formula  symmetry  case  functional  remark  result
GaGeTe  R-3m  -  HSE06 hybrid DFT  -  calculated VBM–CBM gap 1.09 eV
CuPd4(107) surface  I4/mmm, no. 139  -  r2SCAN meta-GGA  -  workfunction 5.04 eV
Zn5Se4S  R3m  -  G0W0 from r2SCAN (with r2SCAN's spin-orbit coupling added)  -  calculated minimum direct band gap (G0W0+SOC) 2.69 eV; smallest vertical gap minus band gap by single-shot GW including spin-orbit effects 0.00 eV
Al3Ca2Pd  Cm, no. 8  neutral Pd vacancy  r2SCAN meta-GGA  -  change in total supercell magnetisation on introducing a vacancy 0.00 Bohr magnetons
Mo2NbO8  C2/m, no. 12  -  r2SCAN+rVV10  the magnetic order is undecided  magnetic moment per atom 0.04 Bohr magnetons per atom
HfZr3Mo8O32  C2  (11-1) surface  r2SCAN meta-GGA  -  surface formation energy 0.74 J m-2
Au5CuSi  P4/mmm, no. 123  -  r2SCAN meta-GGA  -  shear elastic modulus 32 GPa; E-modulus 90 GPa
BGeLaO5(10-10) surface  P31, no. 144  -  r2SCAN+rVV10  -  surface formation energy 1.19 J m-2